According to HSE06, a substitutional In impurity (InSi) in diamond cubic silicon (net magnetization 1 μB (q = 0), 0 μB (q = -1)) (remark: depends on the cell's size; such energies were too low in their lab check) has a vertical emission energy for radiative electron capture at charge state 0 of 0.97 eV, a vertical photoionisation energy for electron release from charge state -1 of 1.05 eV, a vertical emission energy for radiative capture of a hole by the defect in charge state -1 of 0.09 eV and a vertical excitation energy from the VBM to the defect level, initial charge state 0 of 0.17 eV.

At the DD-r2SCAN level, interstitial Ru in monoclinic HfO2 (P21/c) (net spin 1 μB at charge -1 and 0 μB at charge -2) (remark: one charge is never the lowest (negative U); the host also self-traps holes; such values missed their lab check) shows a vertical emission energy for radiative capture of a hole by the defect in charge state -2 of 4.34 eV and a vertical excitation energy from the VBM to the defect level, initial charge state -1 of 6.32 eV.